DFT results

Compound, Symmetry, Case, Method, Remark, Result
wurtzite GaN, P63mc, "Mn on Ga's site next to Si on Ga's site, in its lowest form at each charge", hybrid DFT (HSE06), the pair may not be bound; not checked against measurements, "variation in defect formation energy with Fermi level at the top of the valence band, charge state +2, isotropic volume change of -1.5% -90 meV; variation in defect formation energy with Fermi level at the top of the valence band, charge state +2, isotropic volume change of +1.5% 86 meV; change in defect formation energy at -2% biaxial strain in the (001) plane for charge state +2, with the Fermi level at the VBM 21 meV; change in defect formation energy at +2% biaxial strain in the (001) plane for charge state +2, with the Fermi level at the VBM 236 meV; ΔE_form (-1% strain, uniaxial stress ∥ [100], q = +2, E_F at VBM, most stable orientation) 45 meV; ΔE_form (+1% strain, uniaxial stress ∥ [100], q = +2, E_F at VBM, most stable orientation) 26 meV"
monoclinic HfO2, P21/c, "F on O's site next to Zr on Hf's site, in its lowest form at each charge", hybrid DFT (HSE06), not checked against measurements, "variation in defect formation energy with Fermi level at the top of the valence band, charge state +1, isotropic volume change of -1.5% 5 meV; variation in defect formation energy with Fermi level at the top of the valence band, charge state +1, isotropic volume change of +1.5% -22 meV; change in defect formation energy at -2% biaxial strain in the (001) plane for charge state +1, with the Fermi level at the VBM -58 meV; change in defect formation energy at +2% biaxial strain in the (001) plane for charge state +1, with the Fermi level at the VBM -13 meV; ΔE^f (q = +1, E_F = E_v, σ ∥ [100], ε = -1%) -27 meV; ΔE^f (q = +1, E_F = E_v, σ ∥ [100], ε = +1%) 22 meV"